the gas-phase ion-pair formation e⁻ + InCl2(hmds) → InCl(hmds)⁺ + Cl⁻ + e⁻, hmds: bis(trimethylsilyl)amido by B2GP-PLYP-D3(BJ)//ωB97X-D3(BJ) (remark: not checked against measurements) -> 0 K thermochemical threshold energy 6.94 eV
La₂O₃ (amorphous), reaction La-O + HBr → La-Br + H-O of one molecule with one La-O bond, at one 2.36 Å bond picked for a low product, with the attacked La bonded to 6 O, and the leaving O to 3 La at angles of 105° and 114° to the bond by r²SCAN on r²SCAN+rVV10 geometries (remark: the same calculation in r2SCAN+rVV10 missed its lab check on reaction energies; a learned potential made the glass; other bonds change too; the search is unsure in glasses with a metal; the molecule falls apart with no barrier; the attacked bond doesn't fully break) -> reaction energy ΔE referenced to the isolated molecule and the bare glass, negative if favorable -2.45 eV